DFT results

r2SCAN predicts that Re on Nb's site in ferroelectric LiNbO3 (R3c) (remark: this charge state isn't settled) has a minimum Re–O interatomic distance in charge state -4 of 1.97 angstrom and a Re displacement from the ideal lattice site, charge state -4 of 0.18 angstrom. rev-vdW-DF2 predicts that the reaction MoO2I2* → MoO2I* + I* on Mo(110) precovered with 14.3 Zn per nm² (1.12 nm² cell) has a breaking Mo-I bond distance at the TS of 3.50 angstrom, a magnitude of the TS imaginary frequency with the slab atoms held fixed of 26 1/cm, a net QTAIM charge on the adsorbate in the transition state of -1.23 e and a ZPE correction to the forward barrier of 0.00 eV. LDA on r²SCAN+rVV10 geometries gives an unsupported (100) nanosheet comprising 6 cationic layers of antipolar Pbca-HfO₂ (Miller indices based on a 10.0 × 5.2 × 5.0 Å unit cell, each surface carrying 2 extra O in peroxide form per 26 Å² cell) (remark: not checked against measurements; the bare film is only metastable) a chemisorption energy per O from O₂ as a peroxo species on the bare film (negative when favoured) of -0.219 eV. LAK on r²SCAN geometries gives an O atom (bonded to 2 In and 2 Zn; 3.41 Å from the defect) at an O vacancy (charge 0; the missing O was bonded to 2 Ga and 1 Zn; nearest metals Zn at 1.6 Å, Ga at 1.7 Å, Ga at 2.3 Å, Ga at 2.8 Å and Zn at 3.7 Å) in amorphous indium gallium zinc oxide with an atomic ratio of In:Ga:Zn = 1:2:1 (remark: such values missed their lab check; a learned potential made the glass) a ¹⁷O quadrupole coupling constant (C_Q) of 2.68 MHz. HSE06 on r²SCAN+rVV10 geometries predicts that In:HfO₂ in the antipolar Pbca phase, 6.25 cation% In, with compensating V_O on 1.56% of O sites (in-plane lattice fixed to the polar phase's (001) plane at +2% biaxial strain, most stable orientation of this phase, one Hf₃₀In₂O₆₃ special quasirandom structure) (remark: not checked against measurements) has a ΔE vs. polar Pca21 film of -10.5 meV per formula unit. PBEsol on r²SCAN geometries gives Ir-site Mg in amorphous Ir₄₅Ta₅₅ (site average) (remark: not checked against measurements; a learned potential made the glass; only 2 sites gave a value; sites were chosen for an easy hop of the host's atom) a binding energy of the solute–V_Ir pair at neighbouring sites (positive = bound) of -0.30 eV. LAK on r²SCAN geometries gives an O atom (bonded to 2 In, 1 Ga and 1 Zn; 2.90 Å from the defect) at an O vacancy holding two H (charge 0; as two H on metals; the missing O was bonded to 1 In, 2 Ga and 1 Zn; nearest metals Ga at 1.7 Å, Zn at 1.8 Å, In at 2.2 Å, Ga at 3.1 Å and In at 3.7 Å) in amorphous In-Ga-Zn oxide (In:Ga:Zn = 2:1:1) (remark: such values missed their lab check; a learned potential made the glass) a ¹⁷O quadrupole coupling constant (C_Q) of 2.02 MHz. PBE0-D3(BJ) on r²SCAN+rVV10 geometries predicts that the reaction Se-Se + H2O → Se-OH + H-Se of one molecule with one Se-Se bond in As₂Se₃ in non-crystalline form (at one 2.46 Å bond picked for a low transition state, with the attacked Se bonded to 1 As and 1 Se, and the leaving Se to 1 As and 1 Se at an angle of 80° to the bond) (remark: a learned potential made the glass) has a calculated Γ-point band gap of the cell before the molecule is introduced of 2.58 eV, a calculated zone-centre energy gap of the cell before the neighbouring molecule reacts of 2.53 eV, a calculated E_LUMO − E_HOMO at Γ for the TS cell of 2.55 eV and a calculated product-state energy gap of the cell at the Gamma point of 2.60 eV. PBEsol on HSE06 geometries predicts that the Rh_In defect in bixbyite indium sesquioxide (charge +1, spin 1/2, on the In site with 6 O at a mean 2.18 Å, about Ci symmetry) has a N↑ − N↓ summed over all In atoms of 0.02 electrons, a N↑ − N↓ summed over all O atoms of 0.38 electrons and a N↑ − N↓ summed over all Rh atoms of 0.59 electrons. r2SCAN predicts that Mg_C–N_C in diamond (carbon) (charge 0, Cs but nearly C3v symmetry, atom: the defect's N, with 3 C and 1 Mg as neighbours) has an on-site IFC along the stiffest principal axis (rest of the lattice fixed) of 48.3 eV/Å², an on-site IFC (intermediate axis, other atoms fixed) of 43.2 eV/Å² and an on-site IFC (softest axis, other atoms fixed) of 41.4 eV/Å². LAK with a full core hole on r²SCAN geometries gives an O atom (neighbours In at 2.08 Å (which has 5 O), In at 2.15 Å (5 O), In at 2.24 Å (6 O)) in amorphous In-Ga-O with In:Ga = 2:1 (pristine, quenched model 4, 1 eV broadening, energies calibrated against the measured ZnO peak) (remark: such values missed their lab check; a learned potential made the glass) an E_onset (O K-edge, σ = 0.25 Mb) of 530.40 eV, an O K-edge XAS centroid (528–548 eV) of 537.82 eV, an energy of the 1st of 3 peaks in the oxygen K-edge X-ray absorption spectrum of 532.0 eV, a position of the 2nd of 3 oxygen K-edge absorption peaks of 536.1 eV and an O K-edge absorption peak energy (3rd of 3 peaks) of 537.6 eV. rev-vdW-DF2 gives the reaction Al(acac)Cl* → AlCl* + acac* on Al/Cu-terminated η2-CuAl(001) (axes b < c < a) (acac: acetylacetonate) (remark: this method puts whole depositions too far uphill) a surface reaction energy ΔE, each adsorbate in its own cell of 1.17 eV.